DFT-LDA gives a stack of MoS2, WS2 and MoS2 (bottom to top) in AbA BcB AbA stacking (sites lettered from the bottom, anions in capitals, strained to a common lattice) (remark: not checked against measurements) a distance between neighboring atomic planes at the interface of layers 1 and 2 from the bottom of 2.922 Å and a distance between neighboring atomic planes at the interface of layers 2 and 3 from the bottom of 2.922 Å. optB86b-vdW gives a van der Waals stack of 5 WSe2 sheets in the order AbA, BaB, AcA, BaB, AbA (atomic planes listed from the bottom, A/B/C for anions and a/b/c for cations) (remark: not checked against measurements) a distance between neighboring atomic planes at the interface of layers 1 and 2 from the bottom of 3.188 Å, a distance between neighboring atomic planes at the interface of layers 2 and 3 from the bottom of 3.199 Å, a distance between neighboring atomic planes at the interface of layers 3 and 4 from the bottom of 3.199 Å and a distance between neighboring atomic planes at the interface of layers 4 and 5 from the bottom of 3.188 Å. optB86b-vdW gives a 4-layer stack of H-MoTe2 in AbA BcB AbA BcB stacking (atomic planes listed from the bottom, A/B/C for anions and a/b/c for cations) (remark: not checked against measurements) a distance between neighboring atomic planes at the interface of layers 1 and 2 from the bottom of 3.445 Å, a distance between neighboring atomic planes at the interface of layers 2 and 3 from the bottom of 3.451 Å and a distance between neighboring atomic planes at the interface of layers 3 and 4 from the bottom of 3.449 Å. r2SCAN+rVV10 gives a 5-layer stack of WS2 in AbA CaC AcA CaC AcA stacking (atomic planes listed from the bottom, A/B/C for anions and a/b/c for cations) a distance between neighboring atomic planes at the interface of layers 1 and 2 from the bottom of 3.126 Å, a distance between neighboring atomic planes at the interface of layers 2 and 3 from the bottom of 3.124 Å, a distance between neighboring atomic planes at the interface of layers 3 and 4 from the bottom of 3.124 Å and a distance between neighboring atomic planes at the interface of layers 4 and 5 from the bottom of 3.133 Å. rev-vdW-DF2 gives a 5-layer stack of BN in Ab Ca Ac Ca Ab stacking (atomic planes listed from the bottom, A/B/C for anions and a/b/c for cations) (remark: not checked against measurements) a distance between neighboring atomic planes at the interface of layers 1 and 2 from the bottom of 3.269 Å, a distance between neighboring atomic planes at the interface of layers 2 and 3 from the bottom of 3.271 Å, a distance between neighboring atomic planes at the interface of layers 3 and 4 from the bottom of 3.271 Å and a distance between neighboring atomic planes at the interface of layers 4 and 5 from the bottom of 3.269 Å. r2SCAN+rVV10 gives a 5-layer stack of InSe in AbbA BccB CaaC AbbA BccB stacking (atomic planes listed from the bottom, A/B/C for anions and a/b/c for cations) a distance between neighboring atomic planes at the interface of layers 1 and 2 from the bottom of 3.119 Å, a distance between neighboring atomic planes at the interface of layers 2 and 3 from the bottom of 3.110 Å, a distance between neighboring atomic planes at the interface of layers 3 and 4 from the bottom of 3.110 Å and a distance between neighboring atomic planes at the interface of layers 4 and 5 from the bottom of 3.121 Å. rev-vdW-DF2 gives a WSe2/MoSe2/WSe2 trilayer with AbA BcB CbC stacking (bottom to top) (atomic planes listed from the bottom, A/B/C for anions, layers strained to share one in-plane unit cell) (remark: not checked against measurements) a distance between neighboring atomic planes at the interface of layers 1 and 2 from the bottom of 3.166 Å and a distance between neighboring atomic planes at the interface of layers 2 and 3 from the bottom of 3.169 Å. DFT-LDA predicts that a 4-layer stack of GaSe in AbbA BccB CaaC AbbA stacking (sites lettered from the bottom, anions in capitals) (remark: not checked against measurements) has a distance between neighboring atomic planes at the interface of layers 1 and 2 from the bottom of 3.098 Å, a distance between neighboring atomic planes at the interface of layers 2 and 3 from the bottom of 3.097 Å and a distance between neighboring atomic planes at the interface of layers 3 and 4 from the bottom of 3.098 Å. DFT-LDA gives a stack of α-In2Se3-type In2S3 (fourfold side down), α-In2Se3-type In2S3 (fourfold side up) and α-In2Se3-type In2S3 (fourfold side down) (bottom to top) in AbBcA BaCcB CaAbC stacking (atomic planes listed from the bottom, A/B/C for anions and a/b/c for cations) (remark: not checked against measurements) a distance between neighboring atomic planes at the interface of layers 1 and 2 from the bottom of 2.763 Å and a distance between neighboring atomic planes at the interface of layers 2 and 3 from the bottom of 2.825 Å. optB86b-vdW predicts that a stack of α-In2Se3 (fourfold side up), α-In2Se3 (fourfold side down) and α-In2Se3 (fourfold side down) (bottom to top) in AcBbA CbBaC AbBcA stacking (atomic planes listed from the bottom, A/B/C for anions and a/b/c for cations) (remark: not checked against measurements; rough, as the gap is nearly or fully closed) has a distance between neighboring atomic planes at the interface of layers 1 and 2 from the bottom of 2.954 Å and a distance between neighboring atomic planes at the interface of layers 2 and 3 from the bottom of 2.970 Å. r2SCAN+rVV10 gives a 4-monolayer-thick MoS2 film stacked AbA/BcB/AbA/BcB from bottom to top (atomic planes listed from the bottom, A/B/C for anions and a/b/c for cations) a distance between neighboring atomic planes at the interface of layers 1 and 2 from the bottom of 3.102 Å, a distance between neighboring atomic planes at the interface of layers 2 and 3 from the bottom of 3.094 Å and a distance between neighboring atomic planes at the interface of layers 3 and 4 from the bottom of 3.103 Å. rev-vdW-DF2 predicts that a 3-layer stack of WSi2N4 in AbBcBbA BaAcAaB AbBcBbA stacking (atomic planes listed from the bottom, A/B/C for anions and a/b/c for cations) (remark: not checked against measurements) has a distance between neighboring atomic planes at the interface of layers 1 and 2 from the bottom of 2.892 Å and a distance between neighboring atomic planes at the interface of layers 2 and 3 from the bottom of 2.892 Å.